First-principles data

According to PBE0-D3(BJ)/SMD//B3LYP-D4, the aqueous oxidation of the Si-H bond of Si(OSiH3)3-H (a cluster model of silicon's native oxide) by H2O2 with NH3 (+3 explicit H2O, [preassociated etchant] = 1 M, stepwise oxidation) (remark: this method missed its lab check; the change with temperature is unreliable) has a log10 of the Eyring rate constant per bond (s⁻¹) at 80 °C and 1 M preassociated etchant of 0.0.

At the r²SCAN level, interstitial H in a stack of amorphous SiO2 sandwiched between Ru(0001) electrodes, with an excess of 1.1 O per nm² (interface #1, 1.1 Å from the electrode's outermost atomic layer, 10.5×10¹³/cm²) (remark: one site in one model; not checked against measurements) shows an E_f at the electrode's EF (H2 molecule reference) of -0.68 eV.

According to LAK + Boltzmann transport with a constant mean free path, Li7Pb2 (P-3m1) (relaxed using the r2SCAN functional) (remark: the same calculation in r2SCAN missed its lab check; so anisotropic that a polycrystal's value can lie far from the mean) has a low-field Hall coefficient R0 for H ∥ a at T = 295 K of 8.80 ×10⁻¹⁰ m³/C, a 295 K low-field ordinary Hall coefficient (B along c, electrons negative, holes positive) of 7.61 ×10⁻¹⁰ m³/C and a directionally averaged low-field Hall coefficient R0 at T = 295 K of 8.40 ×10⁻¹⁰ m³/C.

According to transition-state theory on optB88-vdW//r2SCAN+rVV10, the reaction C4H10O3P* + H2O → BuPO3H2 + OH* at a full inhibitor layer of butylphosphonic acid (bound by BuPO3H2 + OH* → PC4H10O3* + H2O; 3.3 per nm²) on amorphous HfO2 with 6.7 OH per nm² (1.19 nm² cell, gas at 10 Pa) (remark: r2SCAN+rVV10 missed its lab check on layers' densities and losses; includes a rearrangement of the surface; one patch of a glass that a learned potential made; the saddle may be that of another motion) has an Arrhenius activation energy of the reaction from the adsorbed state at 250 °C of 0.86 eV and a log10 k_fwd (k_fwd in s⁻¹, adsorbed reactant) at 250 °C of 5.7.

According to scalar-relativistic Hartree-Fock, the Ge–Pb pair (neutral atoms, isolated) (lowest state identified, atoms colliding head-on, vs. initial relative kinetic energy) (remark: not checked against measurements) has a distance of closest approach at 300 eV of 0.938 Å, a distance of closest approach at 1000 eV of 0.693 Å and a distance of closest approach at 3000 eV of 0.508 Å.

At the HSE06 on r2SCAN+rVV10 geometries level, antipolar o-ZrO2 (Pbca) doped with 12.5 cat.% Sc and with F on 6.25% of the anion sites (relaxed lattice parameters and positions (zero stress), one Zr28Sc4O60F4 SQS, no configurational averaging) (remark: not checked against measurements) shows a calculated band-gap energy (counting any defect levels) of 5.54 eV.

At the r2SCAN on HSE06 geometries level, the Fe_Ga defect in alpha-GaN (charge -1, spin 2, about Cs symmetry, nucleus: Ga with 4 N at 1.90 to 1.97 Å, 3.18 Å from the atom with the most spin) (remark: the isotropic part lacks core polarization; in a test radical the isotropic part was over 25% off the all-electron value) shows a gallium-69 contact hyperfine constant of 10.2 MHz and a ⁶⁹Ga anisotropic hyperfine parameter b (A∥ = a + 2b) of 0.75 MHz.

At the optB88-vdW//rev-vdW-DF2 level, CH3I adsorbed on the Co(0001) surface (remark: the same calculation in rev-vdW-DF2 missed its lab check on binding energies) shows a harmonic free energy of adsorption at 10 Pa and 200 °C of 0.16 eV, a harmonic free energy of adsorption at 10 Pa and 300 °C of 0.38 eV and a harmonic free energy of adsorption at 10 Pa and 400 °C of 0.59 eV.